Computed values

According to r²SCAN, the (102) surface of AgZn2AlSe4 (I-42m) has an ionization energy of 5.89 eV.

According to r²SCAN, a Ba$_2$La$_2$O$_5$(1 0 0) slab (Cmce, No. 64) has an ionization energy of 2.43 eV.

According to r2SCAN+rVV10, a S$_2$Sc$_2$Te(0001) slab (P$\bar{3}$m1, No. 164) has an ionization energy of 6.17 eV.

According to r2SCAN+D4, a GeI$_2$Sc$_2$(0001) slab (R$\bar{3}$m, No. 166) has an ionization energy of 4.62 eV.

At the r²SCAN level, a Cd$_2$HgS$_3$(1 1 0) slab (Cmc2$_1$, No. 36) shows an ionization energy of 6.09 eV.

At the r²SCAN level, an ordered MgSe$_{0.8}$S$_{0.2}$(1 0 5) slab (Immm, No. 71) shows an ionization energy of 5.64 eV.

At the r2SCAN+U level, the (11-1) surface of Ag2ZnMnO4 (P2/m) shows an ionization energy of 5.36 eV.

At the r²SCAN level, the (30-1) surface of Mg2Si2Sb3P (C2) shows an ionization energy of 5.06 eV.

According to r²SCAN, a Mg$_2$O$_3$Zn(1 3 0) slab (Immm, No. 71) has an ionization energy of 5.03 eV.

According to r²SCAN, an AlGaS$_4$Zn(1 0 0) slab (I$\bar{4}$, No. 82) has an ionization energy of 6.54 eV.

According to r²SCAN, a langasite-type Ga$_3$O$_{14}$Si$_2$Sr$_3$Ta(10$\bar{1}$0) slab has an ionization energy of 6.14 eV.

At the r²SCAN level, a F$_2$Sr$_2$Te(1 0 3) slab (I4/mmm, No. 139) shows an ionization energy of 3.41 eV.

According to r²SCAN, an ordered Mg$_{0.5}$Zn$_{0.5}$Te$_{0.5}$Se$_{0.5}$(0 1 0) slab (Pca2$_1$, No. 29) has an ionization energy of 5.99 eV.

According to r2SCAN+rVV10, a CdGeIn$_2$N$_4$(1 0 2) slab (I$\bar{4}$2m, No. 121) has an ionization energy of 5.41 eV.

According to r²SCAN, an O$_6$PbTi$_2$(1 0 $\bar{1}$) slab (C2/m, No. 12) has an ionization energy of 7.28 eV.

According to r²SCAN, an AuGaO$_2$(10$\bar{1}$0) slab (P6$_3$/mmc, No. 194) has an ionization energy of 5.06 eV.

At the r²SCAN level, the (101) surface of orthorhombic InS (Pnnm) shows an ionization energy of 5.58 eV.

According to r2SCAN+U, a MnNa$_2$O$_3$(1 0 $\bar{1}$) slab (C2/m, No. 12) has an ionization energy of 4.62 eV.

At the r²SCAN level, the (001) surface of NbO(AsO4) (P4/n) shows an ionization energy of 9.30 eV.

At the r²SCAN level, a CdHfO$_3$(0001) slab (R$\bar{3}$, No. 148) shows an ionization energy of 6.05 eV.

According to r2SCAN+rVV10, the (0001) surface of 1T-TiS2 (P-3m1) has an ionization energy of 6.09 eV.

At the r2SCAN+rVV10 level, a wurtzite InSb(10$\bar{1}$0) slab shows an ionization energy of 4.73 eV. Measurements on InSb (F-43m) find an ionisation energy of 4.77 eV (photothreshold).

At the r2SCAN+rVV10 level, an Au$_2$BaSe$_4$Si(0 1 0) slab (I222, No. 23) shows an ionization energy of 5.57 eV.

According to r²SCAN, an Al$_4$O$_7$Sr(1 0 0) slab (C2/c, No. 15) has an ionization energy of 5.47 eV.